## m-O2Zr, F_O, energetically preferred configuration in each charge state
DD-r2SCAN results
remark: the supercell may bias an open shell's anisotropy; not checked against measurements
lowest principal elastic dipole moment at charge 0 (positive sign: defect expands the lattice): 0.7 eV
intermediate eigenvalue of the elastic dipole tensor in charge state 0 (positive for lattice expansion): 1.5 eV
maximum eigenvalue of the elastic dipole tensor P_ij for q = 0 (positive = expansive): 4.8 eV

## α-Al2O3 [R-3c], In on Al's site, charge +1, spin 1/2, about C1 symmetry, nucleus: Al with 6 O at 1.85 to 1.97 Å, 3.23 Å from the atom with the most spin
HSE06 results
remark: the isotropic part lacks core polarization
smallest-magnitude principal component of A(²⁷Al): -5.79 MHz
intermediate-magnitude principal component of A(²⁷Al): -7.46 MHz
principal ²⁷Al hyperfine coupling of largest magnitude: -7.74 MHz

## diamond cubic Si [Fd-3m], Mo on Si's site, neutral, 2 unpaired electrons, 1e20 defects/cm³
PBEsol (partly with r2SCAN force constants) + T-matrix and Boltzmann transport results
remark: the same calculation in r2SCAN missed its lab check; leaves out scattering by the defect's spin or reorientation; from a small supercell, whose images affect the defect strongly
thermal conductivity (lattice part, 200 K): 82.0 W/(m·K)
thermal conductivity (lattice part, 400 K): 45.8 W/(m·K)
thermal conductivity (lattice part, 600 K): 32.5 W/(m·K)

## hafnon (HfO4Si), V_O-H_i, charge state +1, Cs symmetry
PBEsol at r2SCAN's lattice results
remark: the H fills the vacancy
bond length r(H–Si) in the defect centre: 1.543 Å